Relaxed structures from a DFT study of interstitial Cl near the interface of Si4O5N2 on Si(001)

They can include metastable forms and reference structures, such as a clean host or a free molecule. Learned potentials proposed many of the starting structures, and made any amorphous part.

A periodic cell (ClH6N22O54Si154, charge +1), relaxed in r2SCAN:
237
Lattice="11.5491 0 0 0 11.5491 0 -0.5436 -0.5228 28.8671" pbc="T T T"
O 11.109 7.317 0.224
O 0.328 11.388 0.276
O 3.207 11.408 0.256
Si 5.166 7.504 0.471
Si 10.24 11.459 0.5
Si 2.218 3.516 0.608
Si 9.33 3.843 0.567
Si 4.855 11.406 0.556
Si 5.247 3.46 0.795
Si 1.242 7.575 0.944
Si 9.48 7.46 1.049
O 6.275 6.557 1.134
Si 1.773 11.382 1.093
O 4.444 8.247 1.688
Si 9.519 1.8 1.832
Si 1.752 5.514 1.972
Si 9.433 9.607 1.956
Si 5.45 1.594 2.09
Si 1.8 1.84 2.232
Si 5.722 5.329 2.163
Si 9.403 5.497 2.248
Si 5.15 9.696 2.214
Si 1.58 9.449 2.357
Si 7.537 1.673 3.266
Si 7.361 9.492 3.252
Si 11.313 1.885 3.421
Si 3.685 5.684 3.392
Si 11.412 5.547 3.466
Si 3.665 1.771 3.611
Si 7.52 5.467 3.624
Si 11.17 9.529 3.572
Si 3.452 9.598 3.783
Si 7.449 7.561 4.736
Si 7.453 11.358 4.726
Si 11.262 -0.048 4.826
Si 3.678 3.769 4.835
Si 11.301 7.522 4.815
Si 7.526 3.513 4.851
Si 11.349 3.7 4.899
Si 3.628 7.541 4.879
Si 3.525 -0.045 5.052
Si 9.419 3.648 6.246
Si 1.745 3.714 6.222
Si 5.591 3.672 6.207
Si 1.675 7.546 6.2
Si 5.576 7.547 6.19
Si 9.365 7.529 6.157
Si 5.568 11.4 6.189
Si 9.345 11.415 6.169
Si 1.578 -0.074 6.281
Si 1.667 9.495 7.539
Si 9.401 9.475 7.519
Si 9.397 1.737 7.605
Si 1.682 1.817 7.623
Si 5.561 1.752 7.57
Si 1.698 5.639 7.586
Si 5.598 5.618 7.558
Si 9.375 5.619 7.56
Si 5.566 9.477 7.55
Si 3.637 1.747 8.927
Si 7.467 1.758 8.946
Si 3.653 5.633 8.923
Si 11.312 5.629 8.939
Si 3.606 9.497 8.876
Si 7.49 9.491 8.91
Si 11.319 9.49 8.91
Si 11.323 1.766 8.972
Si 7.485 5.631 8.957
Si -0.195 -0.166 10.328
Si 3.627 -0.17 10.292
Si 7.481 -0.159 10.323
Si 3.648 3.675 10.265
Si 7.474 3.681 10.281
Si 11.326 3.69 10.301
Si 3.626 7.597 10.259
Si 7.493 7.586 10.283
Si 11.343 7.589 10.277
Si 9.393 3.646 11.624
Si 1.733 3.652 11.636
Si 5.559 3.688 11.639
Si 9.429 7.61 11.629
Si 5.55 7.664 11.615
Si 1.74 -0.175 11.701
Si 5.532 -0.16 11.672
Si 9.423 -0.15 11.681
Si 1.717 7.56 11.66
Si 9.45 5.619 12.845
Si 5.51 5.701 12.854
Si 5.538 1.76 13.025
Si 1.729 5.585 12.962
Si 1.725 1.754 13.067
Si 9.418 1.761 13.061
Si 1.786 9.46 13.089
Si 5.591 9.525 13.119
Si 9.424 9.499 13.074
Si 7.49 5.782 14.05
Si -0.238 5.441 14.248
Si 3.669 5.675 14.313
Si -0.204 1.708 14.445
Si 7.459 1.726 14.388
Si 3.654 1.813 14.448
Si -0.174 9.423 14.398
Si 3.695 9.46 14.538
Si 7.537 9.628 14.518
Si 7.313 3.862 15.29
Si -0.138 7.368 15.525
Si 7.514 7.555 15.599
Si -0.19 -0.238 15.814
Si 3.73 -0.1 15.828
Si -0.276 3.616 15.834
Si 3.6 3.812 15.753
Si 3.721 7.474 15.879
Si 7.619 -0.015 16.061
Si 9.061 3.863 16.744
Si 5.614 4.448 16.809
Si 9.479 7.092 16.776
Si 1.671 6.89 16.932
Si 1.743 0.166 17.036
Si 5.768 6.802 16.958
H 1.719 1.665 17.054
Si 1.69 4.38 17.063
Si 5.586 -0.043 17.315
N 9.282 5.433 17.404
Si 9.684 -0.048 17.485
O 8.311 2.761 17.782
O 1.368 7.866 18.23
O 5.379 10.11 18.219
N 5.665 1.343 18.434
O 6.043 3.955 18.353
N 9.782 7.632 18.419
O 10.252 1.099 18.547
O 1.973 3.712 18.545
O 6.275 6.981 18.517
O 9.481 10.229 18.475
Si 6.91 2.603 18.611
Si 9.708 6.001 18.938
Si 1.859 -0.06 19.373
O 11.143 5.435 19.443
Si 9.403 8.931 19.433
N 3.576 -0.106 19.624
O 3.431 8.664 19.564
Si 4.445 9.936 19.561
Si 1.823 8.376 19.689
Si 4.554 1.32 19.792
Si 7.142 7.057 19.886
Si 10.888 1.31 20.042
N 1.063 1.482 19.955
Si 1.93 3.037 20.021
N 7.814 8.657 20.024
O 7.412 2.331 20.118
N 8.488 5.91 20.113
N 1.208 9.988 20.087
N 3.498 2.534 20.557
O 1.379 7.093 20.67
O 7.571 -0.294 20.807
Si 0.464 5.7 20.795
O 10.385 9.029 20.781
O 5.429 9.701 20.825
O 10.158 2.504 20.87
H 6.161 6.826 20.947
O 10.646 0.001 20.96
O 1.328 4.287 20.97
Si 7.035 9.749 21.069
Si 7.06 1.192 21.241
Si -0.079 10.185 21.215
N 5.378 1.165 21.352
Si 9.034 5.64 21.709
N 10.761 5.901 21.999
H 2.895 0.558 22.088
Si 3.886 1.638 22.06
Si 9.284 2.665 22.245
O 8.669 4.156 22.238
O 8.023 1.656 22.459
O 8.136 6.689 22.556
O 7.364 9.284 22.607
O 0.556 10.321 22.728
Si 7.29 7.826 23.304
O 5.702 7.445 23.378
O 10.252 2.423 23.515
O 3.95 2.083 23.634
H 1.077 4.517 23.681
Si 11.005 6.171 23.677
O 10.932 7.741 24.129
N 0.868 5.359 24.205
Si 1.091 10.873 24.186
H 7.168 4.383 24.344
O 2.613 -0.113 24.36
O 9.706 5.549 24.445
O 3.319 8.168 24.384
O 0.162 0.567 24.649
Si 4.791 7.562 24.703
Si 3.667 1.022 24.869
Si 10.555 1.662 24.9
N 7.92 7.757 24.904
N 7.18 4.971 25.167
N 0.999 9.506 25.231
O 5.046 0.287 25.295
Si 8.46 6.101 25.306
O 4.667 6.084 25.402
Si 11.017 8.767 25.391
O 9.271 0.917 25.541
O 9.881 9.912 25.488
Si 2.278 8.443 25.607
Si 1.375 5.437 25.835
N 5.487 8.667 25.824
O 10.995 2.802 25.952
Si 7.175 8.864 26.006
N 7.338 10.582 26.006
Si 5.8 5.168 26.148
O 1.767 6.98 26.051
O 3.156 1.843 26.167
O 2.476 4.305 26.189
Si 8.96 11.042 26.231
Si 5.989 -0.022 26.59
N 5.139 3.705 26.766
O 10.966 7.932 26.783
N 8.985 6.139 26.949
O 3.068 8.996 26.912
Si 3.45 3.242 26.954
N 0.093 5.214 26.998
O 6.54 1.354 27.247
Si 4.64 9.135 27.219
Si -0.354 3.577 27.341
O 6.401 6.051 27.407
Si 10.577 6.487 27.382
O 7.652 8.401 27.498
O 9.196 -0.446 27.835
N 5.056 10.694 27.817
Si 6.138 2.795 27.896
Si 7.75 6.821 27.922
O 0.778 2.756 28.134
O 7.513 3.476 28.414
O 9.99 3.618 28.393
Cl 3.277 5.897 28.353
O 5.138 8.154 28.411
H 1.272 7.416 28.51
N 3.226 2.994 28.695

A periodic cell (ClH6N22O54Si154, charge +1), relaxed in r2SCAN:
237
Lattice="11.5491 0 0 0 11.5491 0 -0.5436 -0.5228 28.8671" pbc="T T T"
Cl 3.844 6.563 0.041
O 11.051 7.324 0.226
O 3.217 11.402 0.25
O 0.321 11.398 0.257
Si 4.866 11.405 0.541
Si 10.231 11.459 0.481
Si 5.229 3.195 0.622
Si 2.196 3.526 0.613
Si 9.262 3.839 0.559
Si 5.206 7.921 0.8
Si 1.2 7.533 0.893
Si 9.431 7.464 1.056
Si 1.772 11.38 1.069
O 5.841 4.496 1.365
O 6.352 6.965 1.439
Si 9.512 1.802 1.819
Si 1.732 5.513 1.997
Si 9.439 9.614 1.957
Si 5.425 1.531 2.111
Si 1.79 1.833 2.221
Si 5.245 9.707 2.179
Si 9.372 5.503 2.256
Si 1.582 9.412 2.282
Si 5.836 5.707 2.409
Si 7.531 1.702 3.255
Si 7.409 9.554 3.3
Si 11.307 1.877 3.412
Si 3.667 5.711 3.44
Si 11.391 5.53 3.47
Si 3.645 1.756 3.609
Si 11.195 9.509 3.554
Si 3.484 9.485 3.655
Si 7.629 5.584 3.793
Si 11.284 -0.063 4.809
Si 3.689 3.763 4.84
Si 11.308 7.516 4.82
Si 7.513 7.666 4.84
Si 7.481 11.411 4.752
Si 7.526 3.54 4.862
Si 11.344 3.687 4.9
Si 3.62 7.535 4.923
Si 3.548 11.416 4.964
Si 1.618 -0.103 6.24
Si 1.749 3.71 6.214
Si 5.595 3.678 6.218
Si 1.667 7.555 6.224
Si 5.588 7.569 6.216
Si 9.417 7.58 6.226
Si 5.565 11.396 6.171
Si 9.38 11.43 6.177
Si 9.423 3.647 6.257
Si 5.559 1.745 7.562
Si 9.419 1.742 7.618
Si 1.708 1.796 7.594
Si 1.704 5.633 7.588
Si 5.604 5.627 7.565
Si 9.388 5.626 7.569
Si 1.67 9.503 7.553
Si 5.571 9.496 7.567
Si 9.435 9.516 7.566
Si 3.644 1.748 8.926
Si 7.472 1.75 8.938
Si 3.658 5.637 8.927
Si 11.324 5.629 8.947
Si 3.611 9.506 8.887
Si 7.501 9.502 8.922
Si 11.343 9.514 8.947
Si 11.354 1.762 8.965
Si 7.494 5.634 8.961
Si 3.632 -0.163 10.301
Si 7.487 -0.153 10.334
Si 3.655 3.675 10.264
Si 7.479 3.676 10.275
Si 11.345 3.685 10.299
Si 3.631 7.601 10.263
Si 7.5 7.589 10.286
Si 11.354 7.592 10.284
Si -0.176 -0.148 10.352
Si 9.403 3.639 11.615
Si 1.745 3.654 11.642
Si 5.566 3.688 11.638
Si 9.436 7.611 11.631
Si 5.555 7.666 11.617
Si 1.754 -0.166 11.72
Si 5.537 -0.157 11.679
Si 9.431 -0.144 11.688
Si 1.725 7.562 11.667
Si 9.456 5.614 12.838
Si 5.514 5.7 12.853
Si 5.542 1.763 13.03
Si 1.737 5.586 12.967
Si 1.734 1.762 13.079
Si 9.422 1.765 13.065
Si 1.792 9.461 13.096
Si 5.595 9.525 13.122
Si 9.43 9.499 13.075
Si 7.495 5.778 14.045
Si -0.235 5.44 14.246
Si 3.676 5.675 14.317
Si -0.2 1.71 14.448
Si 7.463 1.728 14.39
Si -0.17 9.423 14.4
Si 3.661 1.817 14.456
Si 3.7 9.458 14.542
Si 7.542 9.626 14.517
Si 7.315 3.863 15.291
Si -0.138 7.367 15.525
Si 7.516 7.551 15.595
Si -0.19 -0.239 15.814
Si 3.729 -0.102 15.829
Si -0.274 3.617 15.834
Si 3.604 3.813 15.76
Si 3.722 7.474 15.884
Si 7.62 -0.017 16.058
Si 9.063 3.862 16.744
Si 5.617 4.446 16.813
Si 9.479 7.089 16.774
Si 1.67 6.889 16.934
Si 1.741 0.164 17.036
Si 5.77 6.799 16.957
H 1.719 1.663 17.054
Si 1.689 4.381 17.063
Si 5.586 -0.048 17.311
N 9.286 5.431 17.405
Si 9.68 -0.047 17.482
O 8.312 2.758 17.777
O 1.359 7.859 18.234
O 5.378 10.105 18.215
N 5.664 1.34 18.425
O 6.048 3.951 18.356
N 9.778 7.632 18.416
O 10.25 1.104 18.538
O 1.965 3.711 18.544
O 6.278 6.974 18.514
O 9.472 10.231 18.472
Si 6.912 2.597 18.608
Si 9.71 6.002 18.938
Si 1.853 -0.062 19.373
O 11.143 5.438 19.45
Si 9.393 8.93 19.428
N 3.572 -0.109 19.614
O 3.422 8.662 19.557
Si 4.438 9.932 19.554
Si 1.814 8.373 19.692
Si 4.552 1.316 19.781
Si 7.142 7.05 19.886
Si 10.881 1.312 20.036
N 1.057 1.48 19.954
Si 1.926 3.034 20.019
N 7.806 8.652 20.021
O 7.42 2.312 20.11
N 8.491 5.908 20.114
N 1.2 9.986 20.088
N 3.495 2.529 20.546
O 1.373 7.093 20.678
O 7.565 -0.309 20.815
Si 0.461 5.696 20.804
O 10.375 9.024 20.774
O 5.418 9.695 20.82
O 10.626 -0.003 20.939
O 10.157 2.503 20.873
H 6.158 6.816 20.943
O 1.33 4.285 20.972
Si 7.023 9.736 21.07
Si 7.059 1.181 21.237
Si -0.097 10.185 21.205
N 5.377 1.163 21.341
Si 9.032 5.63 21.712
Si 3.882 1.631 22.046
N 10.761 5.881 22.014
H 2.9 0.543 22.072
Si 9.277 2.661 22.247
O 8.654 4.148 22.233
O 8.02 1.646 22.456
O 8.124 6.673 22.554
O 7.335 9.26 22.606
O 0.519 10.335 22.72
Si 7.262 7.8 23.299
O 5.675 7.407 23.372
O 10.237 2.432 23.524
O 3.934 2.083 23.616
H 1.163 4.589 23.72
Si 10.994 6.157 23.695
O 10.896 7.732 24.122
Si 1.049 10.881 24.18
O 2.567 -0.099 24.337
N 0.873 5.396 24.258
H 7.107 4.393 24.353
O 3.277 8.134 24.371
O 9.693 5.531 24.46
O 0.132 0.575 24.663
Si 4.76 7.553 24.694
Si 3.627 1.025 24.848
Si 10.527 1.672 24.913
N 7.896 7.733 24.898
N 7.151 4.966 25.185
N 0.961 9.503 25.206
O 4.982 0.248 25.267
Si 8.438 6.084 25.31
O 4.649 6.098 25.44
Si 10.983 8.764 25.374
O 9.244 0.916 25.539
O 9.859 9.916 25.457
Si 2.252 8.465 25.598
N 5.457 8.691 25.775
Si 1.365 5.488 25.898
O 10.95 2.81 25.976
Si 7.146 8.839 25.986
N 7.328 10.547 25.954
O 3.113 1.881 26.123
O 1.778 7.021 26.146
Si 5.777 5.174 26.18
Si 8.936 11.033 26.21
O 2.482 4.391 26.284
Si 5.986 -0.055 26.515
N 5.118 3.692 26.737
O 10.919 7.94 26.773
O 3.039 9.124 26.847
Si 3.433 3.258 26.944
O 6.635 1.334 27.026
N 0.052 5.234 27.014
N 8.943 6.141 26.955
Si 4.61 9.163 27.171
Si -0.406 3.601 27.358
Si 10.527 6.502 27.385
O 6.373 5.994 27.473
O 7.587 8.384 27.493
O 9.171 -0.479 27.818
Si 6.136 2.687 27.763
N 5.077 10.706 27.802
Si 7.701 6.809 27.935
O 0.717 2.782 28.166
O 5.039 8.096 28.288
O 7.458 3.392 28.39
O 9.93 3.666 28.404
H 1.175 7.349 28.435
N 3.191 2.982 28.668

A periodic cell (ClH6N22O54Si154, charge +1), relaxed in r2SCAN:
237
Lattice="11.5491 0 0 0 11.5491 0 -0.5436 -0.5228 28.8671" pbc="T T T"
O 10.914 7.208 0.146
O 0.393 11.396 0.294
O 3.293 11.369 0.325
Si 9.243 3.833 0.535
Si 4.933 11.396 0.528
Si 10.294 11.433 0.477
Si 5.216 3.235 0.602
Si 2.215 3.576 0.62
Si 4.381 7.696 0.586
Si 9.475 7.421 0.981
Si 2.134 7.779 1.101
Si 1.83 11.438 1.127
O 5.669 4.628 1.326
O 5.539 7.257 1.662
Si 9.552 1.803 1.796
Si 9.566 9.571 1.922
Si 1.832 5.601 1.994
Si 5.486 1.556 2.161
Si 1.829 1.902 2.241
Si 9.374 5.511 2.228
Si 5.545 9.928 2.292
Si 5.601 5.784 2.459
Si 1.746 9.568 2.463
Si 7.601 1.756 3.273
Si 11.336 1.9 3.412
Si 11.423 5.585 3.41
Si 7.628 9.611 3.356
Si 3.679 1.778 3.64
Si 3.591 5.628 3.608
Si 11.276 9.519 3.57
Si 7.562 5.67 3.665
Si 3.697 9.559 3.709
Si 7.566 -0.061 4.797
Si 11.333 -0.042 4.813
Si 7.528 3.643 4.821
Si 11.357 7.529 4.819
Si 7.561 7.684 4.848
Si 11.383 3.74 4.865
Si 3.669 -0.079 5.036
Si 3.694 3.719 4.957
Si 3.684 7.564 4.953
Si 1.675 -0.096 6.241
Si 5.664 -0.101 6.231
Si 9.454 -0.073 6.213
Si 9.446 3.717 6.214
Si 1.711 7.588 6.229
Si 5.644 7.596 6.239
Si 9.467 7.601 6.226
Si 1.737 3.705 6.26
Si 5.644 3.698 6.253
Si 1.73 1.794 7.619
Si 5.626 1.786 7.615
Si 9.452 1.813 7.608
Si 1.743 5.657 7.594
Si 5.648 5.652 7.586
Si 9.425 5.658 7.576
Si 1.699 9.522 7.568
Si 5.617 9.522 7.59
Si 9.469 9.54 7.571
Si 3.677 1.77 8.937
Si 3.691 5.659 8.937
Si 3.643 9.528 8.895
Si 7.542 9.523 8.94
Si 7.532 1.786 8.97
Si 11.373 1.784 8.977
Si 7.535 5.658 8.976
Si 11.359 5.658 8.953
Si 11.369 9.536 8.957
Si 3.655 -0.142 10.308
Si 7.522 -0.13 10.348
Si -0.172 3.711 10.305
Si 3.681 3.697 10.273
Si 7.516 3.707 10.298
Si -0.172 7.615 10.294
Si 3.656 7.622 10.271
Si 7.53 7.611 10.301
Si -0.167 -0.127 10.361
Si 1.77 3.674 11.65
Si 5.59 3.705 11.645
Si 9.437 3.661 11.628
Si 9.462 7.629 11.645
Si 5.579 7.683 11.624
Si 1.77 -0.146 11.72
Si 5.561 -0.139 11.681
Si 9.453 -0.13 11.708
Si 1.747 7.581 11.673
Si 9.477 5.632 12.849
Si 5.529 5.716 12.857
Si 5.556 1.778 13.032
Si 1.752 5.604 12.972
Si 1.747 1.778 13.083
Si 9.438 1.784 13.074
Si 1.802 9.48 13.098
Si 5.609 9.543 13.125
Si 9.444 9.514 13.09
Si 7.509 5.789 14.047
Si -0.219 5.451 14.254
Si 3.687 5.687 14.318
Si 7.472 1.738 14.392
Si -0.157 9.435 14.41
Si -0.188 1.723 14.454
Si 3.672 1.828 14.457
Si 3.708 9.473 14.54
Si 7.55 9.639 14.524
Si 7.313 3.871 15.288
Si -0.135 7.376 15.53
Si 7.515 7.562 15.594
Si -0.193 -0.225 15.818
Si 3.729 -0.091 15.829
Si -0.273 3.627 15.84
Si 3.605 3.823 15.758
Si 3.721 7.486 15.879
Si 7.615 -0.005 16.063
Si 9.056 3.863 16.744
Si 5.615 4.456 16.809
Si 9.473 7.092 16.769
Si 5.763 6.809 16.947
Si 1.671 6.89 16.931
Si 1.739 0.179 17.033
H 1.724 1.678 17.049
Si 1.69 4.385 17.066
Si 5.577 -0.042 17.316
N 9.268 5.435 17.396
Si 9.669 -0.039 17.482
O 8.299 2.764 17.778
O 1.355 7.857 18.228
O 5.363 10.111 18.218
N 5.647 1.35 18.424
O 6.039 3.961 18.353
N 9.755 7.632 18.41
O 10.229 1.111 18.543
O 1.964 3.712 18.544
O 6.249 6.987 18.507
O 9.453 10.231 18.459
Si 6.898 2.604 18.609
Si 9.679 6.003 18.934
Si 1.835 -0.059 19.366
O 11.115 5.434 19.433
Si 9.366 8.931 19.416
N 3.554 -0.107 19.608
O 3.406 8.663 19.565
Si 4.421 9.935 19.557
Si 1.797 8.371 19.69
Si 4.532 1.321 19.778
Si 7.11 7.057 19.88
Si 10.859 1.313 20.044
N 1.035 1.482 19.952
Si 1.905 3.035 20.02
N 7.78 8.656 20.012
O 7.4 2.316 20.112
N 8.451 5.907 20.102
N 1.176 9.986 20.062
N 3.472 2.527 20.551
O 1.337 7.093 20.67
O 7.548 -0.307 20.803
Si 0.422 5.693 20.795
O 10.35 9.015 20.755
O 5.4 9.7 20.824
O 10.604 -0.011 20.931
O 10.136 2.495 20.892
H 6.121 6.827 20.933
O 1.298 4.285 20.964
Si 7.007 9.74 21.069
Si 7.037 1.179 21.234
Si -0.121 10.173 21.18
N 5.354 1.158 21.335
Si 8.979 5.626 21.703
Si 3.856 1.609 22.043
N 10.708 5.865 21.987
H 2.872 0.522 22.052
O 8.606 4.14 22.222
Si 9.244 2.659 22.259
O 7.989 1.638 22.46
O 8.073 6.675 22.546
O 7.33 9.268 22.603
O 0.502 10.294 22.683
Si 7.23 7.813 23.306
O 5.635 7.461 23.374
O 10.187 2.428 23.549
O 3.909 2.024 23.622
H 1.066 4.535 23.667
Si 10.93 6.127 23.671
O 10.825 7.703 24.073
Si 1.009 10.826 24.149
N 0.807 5.353 24.205
O 2.54 -0.178 24.305
H 7.048 4.367 24.314
O 3.242 8.121 24.344
O 9.625 5.508 24.432
O 0.094 0.527 24.61
Si 4.707 7.519 24.692
Si 3.603 0.934 24.825
Si 10.5 1.623 24.91
N 7.828 7.715 24.914
O 4.974 0.174 25.242
N 7.095 4.926 25.155
N 0.894 9.447 25.159
O 4.592 6.021 25.341
Si 8.373 6.053 25.297
Si 10.924 8.704 25.349
O 9.81 9.865 25.43
O 9.216 0.864 25.539
Si 2.184 8.419 25.55
Si 1.304 5.415 25.844
N 5.374 8.587 25.88
O 10.981 2.714 25.993
Si 7.071 8.784 26.037
N 7.297 10.49 25.985
O 3.088 1.744 26.125
O 2.37 4.212 26.144
Si 5.71 5.123 26.132
O 1.75 6.952 26.072
Si 8.918 10.975 26.21
Si 5.968 -0.09 26.504
N 5.072 3.611 26.664
O 10.88 7.868 26.729
O 2.93 9.158 26.782
Si 3.377 3.157 26.881
N 8.857 6.11 26.927
O 6.602 1.295 27.048
N 0 5.192 26.965
Si 4.475 9.15 27.206
Si -0.426 3.573 27.342
O 6.263 5.979 27.433
Si 10.458 6.449 27.399
O 7.464 8.338 27.554
Si 6.107 2.676 27.737
N 5.052 10.684 27.788
O 9.222 11.006 27.812
Si 7.615 6.745 27.936
O 0.675 2.808 28.233
Cl 3.425 5.685 28.161
O 9.86 3.606 28.323
O 7.401 3.394 28.406
O 4.615 8.245 28.542
N 3.171 2.863 28.629
H 1.136 7.489 28.583

A periodic cell (ClH6N22O54Si154, net moment 1 μB), relaxed in r2SCAN:
237
Lattice="11.5491 0 0 0 11.5491 0 -0.5436 -0.5228 28.8671" pbc="T T T"
Cl 3.85 6.547 0.004
O 11.035 7.314 0.217
O 0.333 11.39 0.241
O 3.218 11.411 0.238
Si 4.864 11.404 0.546
Si 10.243 11.454 0.486
Si 5.23 3.19 0.626
Si 2.201 3.53 0.625
Si 9.26 3.833 0.562
Si 5.186 7.914 0.795
Si 1.184 7.537 0.929
Si 9.424 7.465 1.064
Si 1.776 11.379 1.068
O 5.85 4.495 1.354
O 6.336 6.962 1.43
Si 9.513 1.796 1.818
Si 1.738 5.515 1.999
Si 9.443 9.615 1.955
Si 5.428 1.528 2.116
Si 1.786 1.834 2.219
Si 5.243 9.703 2.174
Si 9.37 5.501 2.254
Si 1.595 9.414 2.286
Si 5.832 5.704 2.404
Si 7.536 1.702 3.253
Si 7.412 9.553 3.291
Si 11.306 1.876 3.413
Si 3.667 5.705 3.434
Si 11.391 5.537 3.458
Si 11.201 9.515 3.549
Si 3.642 1.759 3.608
Si 3.489 9.493 3.661
Si 7.626 5.582 3.79
Si 11.283 -0.062 4.816
Si 3.689 3.765 4.843
Si 11.31 7.52 4.816
Si 7.521 7.666 4.838
Si 7.48 11.409 4.751
Si 7.522 3.539 4.864
Si 11.343 3.693 4.897
Si 3.623 7.536 4.92
Si 3.553 11.423 4.972
Si 1.619 -0.102 6.243
Si 1.747 3.711 6.216
Si 5.593 3.682 6.223
Si 1.669 7.557 6.223
Si 5.591 7.571 6.213
Si 9.424 7.579 6.228
Si 5.568 11.404 6.175
Si 9.378 11.43 6.179
Si 9.423 3.65 6.255
Si 9.415 1.745 7.614
Si 1.708 1.798 7.592
Si 5.561 1.75 7.566
Si 1.705 5.635 7.587
Si 5.602 5.63 7.564
Si 9.392 5.628 7.568
Si 1.676 9.502 7.551
Si 5.574 9.499 7.564
Si 9.435 9.516 7.564
Si 3.644 1.75 8.927
Si 7.474 1.754 8.942
Si 3.658 5.64 8.928
Si 11.326 5.629 8.947
Si 3.615 9.506 8.889
Si 7.502 9.505 8.922
Si 11.345 9.516 8.943
Si 11.352 1.764 8.961
Si 7.495 5.636 8.958
Si 3.633 -0.161 10.303
Si 7.488 -0.152 10.337
Si 3.655 3.678 10.266
Si 7.48 3.68 10.276
Si 11.348 3.686 10.301
Si -0.194 7.594 10.283
Si 3.631 7.602 10.268
Si 7.5 7.591 10.286
Si -0.177 -0.146 10.35
Si 9.404 3.642 11.614
Si 1.746 3.655 11.643
Si 5.566 3.691 11.637
Si 9.437 7.613 11.629
Si 5.557 7.667 11.618
Si 1.754 -0.165 11.718
Si 5.538 -0.155 11.679
Si 9.432 -0.143 11.688
Si 1.725 7.566 11.667
Si 9.458 5.616 12.838
Si 5.516 5.701 12.854
Si 5.543 1.765 13.028
Si 1.737 5.588 12.966
Si 1.736 1.762 13.078
Si 9.422 1.767 13.064
Si 1.791 9.463 13.094
Si 5.596 9.527 13.121
Si 9.431 9.501 13.075
Si 7.497 5.778 14.047
Si -0.234 5.442 14.247
Si 3.677 5.677 14.318
Si -0.199 1.712 14.448
Si 7.463 1.729 14.391
Si -0.169 9.424 14.402
Si 3.662 1.818 14.456
Si 3.7 9.46 14.541
Si 7.543 9.626 14.52
Si 7.315 3.863 15.294
Si -0.136 7.369 15.526
Si 7.516 7.551 15.597
Si -0.192 -0.236 15.815
Si 3.731 -0.101 15.829
Si -0.272 3.619 15.834
Si 3.605 3.814 15.76
Si 3.722 7.476 15.885
Si 7.621 -0.017 16.058
Si 9.065 3.863 16.744
Si 5.617 4.448 16.814
Si 9.48 7.09 16.773
Si 1.671 6.888 16.933
Si 1.741 0.167 17.035
Si 5.77 6.798 16.956
H 1.719 1.665 17.065
Si 1.69 4.383 17.062
Si 5.588 -0.048 17.309
N 9.287 5.432 17.407
Si 9.679 -0.046 17.481
O 8.314 2.762 17.785
O 1.36 7.858 18.236
O 5.38 10.106 18.219
N 5.665 1.34 18.428
O 6.046 3.952 18.36
N 9.779 7.633 18.418
O 10.248 1.104 18.544
O 1.965 3.713 18.546
O 6.278 6.975 18.516
O 9.475 10.233 18.477
Si 6.913 2.599 18.609
Si 9.71 6.002 18.938
Si 1.853 -0.063 19.37
Si 9.394 8.931 19.429
O 11.143 5.437 19.452
N 3.571 -0.109 19.617
O 3.423 8.663 19.564
Si 4.439 9.933 19.555
Si 1.814 8.373 19.693
Si 4.553 1.316 19.781
Si 7.143 7.05 19.885
Si 10.881 1.312 20.039
N 1.057 1.48 19.957
Si 1.926 3.034 20.018
N 7.806 8.653 20.022
O 7.418 2.314 20.113
N 8.492 5.908 20.114
N 1.2 9.986 20.088
N 3.495 2.529 20.547
O 1.373 7.093 20.68
O 7.566 -0.309 20.817
Si 0.46 5.695 20.805
O 10.375 9.024 20.777
O 5.418 9.696 20.823
O 10.627 -0.003 20.943
O 10.157 2.502 20.878
H 6.159 6.817 20.943
O 1.33 4.285 20.974
Si 7.023 9.736 21.071
Si 7.058 1.182 21.238
Si -0.096 10.185 21.206
N 5.376 1.162 21.342
Si 9.031 5.632 21.712
Si 3.881 1.628 22.046
N 10.76 5.88 22.014
H 2.9 0.54 22.072
O 8.652 4.148 22.231
Si 9.276 2.662 22.251
O 8.018 1.646 22.458
O 8.121 6.675 22.549
O 7.335 9.261 22.606
O 0.522 10.333 22.72
Si 7.26 7.8 23.301
O 5.672 7.41 23.369
O 10.234 2.433 23.529
O 3.932 2.081 23.615
H 1.15 4.58 23.725
Si 10.992 6.157 23.696
O 10.895 7.733 24.116
Si 1.048 10.879 24.182
O 2.567 -0.1 24.336
H 7.1 4.396 24.344
N 0.87 5.394 24.257
O 3.276 8.133 24.369
O 9.686 5.532 24.451
O 0.131 0.574 24.657
Si 4.759 7.552 24.695
Si 3.627 1.023 24.85
Si 10.526 1.67 24.918
N 7.894 7.733 24.895
N 7.146 4.966 25.178
N 0.96 9.499 25.204
O 4.984 0.245 25.262
Si 8.433 6.082 25.311
O 4.647 6.095 25.433
Si 10.981 8.761 25.374
O 9.243 0.912 25.537
O 9.859 9.915 25.451
Si 2.251 8.462 25.598
N 5.455 8.691 25.774
Si 1.361 5.483 25.901
O 10.955 2.805 25.979
Si 7.145 8.837 25.988
N 7.328 10.545 25.953
O 3.112 1.878 26.121
O 1.776 7.017 26.141
Si 5.775 5.17 26.18
Si 8.937 11.029 26.214
O 2.479 4.384 26.278
Si 5.985 -0.057 26.516
N 5.117 3.689 26.733
O 10.915 7.934 26.766
O 3.039 9.126 26.841
Si 3.431 3.255 26.948
N 8.939 6.138 26.949
O 6.634 1.334 27.017
N 0.047 5.231 27.009
Si 4.609 9.163 27.173
Si -0.404 3.598 27.364
Si 10.523 6.498 27.39
O 6.372 5.995 27.465
O 7.587 8.381 27.49
O 9.177 -0.483 27.818
Si 6.136 2.684 27.764
N 5.076 10.706 27.799
Si 7.701 6.806 27.94
O 0.726 2.789 28.167
O 5.035 8.094 28.286
O 7.461 3.39 28.381
O 9.927 3.656 28.399
H 1.162 7.341 28.466
N 3.194 2.975 28.667
